Calculated properties

Crystal  System  Theory  Remark  Result
α-cristobalite SiO2(101) surface with 4.9 single silanol groups per nm²  surface O atom (bonded to H and Si, and to Al of the adsorbate; level with the adsorbate-free surface's top heavy atom) beside the adsorbed product of the step O-AlCl2* + NH3 → O-AlCl(NH2)* + HCl (earlier: AlCl3 monomer binds at O-H and loses Cl as HCl), coverage 0.61 per nm²  HSE06 ΔSCF on r2SCAN+rVV10 geometries  its lab check passed, but had no case like this; the product may have lower forms  core-level O 1s binding energy (from the vacuum level of the adsorbate-free surface, calibrated to one measured line) 540.44 eV; core-level O 1s binding-energy shift (relative to the substrate's own line) 2.49 eV
hydroxylated monoclinic HfO2(-111) surface (2.3 terminal OH/nm², 2.3 bridging OH/nm²)  surface O atom (bonded to Hf, and to Hf of the adsorbate; level with the adsorbate-free surface's top heavy atom) beside the adsorbed product of the step (O)2Hf(C5H5)(NMe2)* + H2O → (O)2Hf(C5H5)(OH)* + HNMe2 (earlier: HfCp(NMe2)3 binds at O-H and loses NMe2 as HNMe2, then the grafted group loses NMe2 as HNMe2 to another O-H), coverage 0.76 per nm²  r2SCAN ΔSCF on r2SCAN+rVV10 geometries  its lab check passed, but had no case like this; the product may have lower forms  core-level O 1s binding energy (from the vacuum level of the adsorbate-free surface, calibrated to one measured line) 534.45 eV; core-level O 1s binding-energy shift (relative to the substrate's own line) -0.75 eV; initial-state part of the O 1s shift (relative to the substrate's own line) -0.77 eV; final-state (screening) part of the O 1s shift (relative to the substrate's own line) 0.02 eV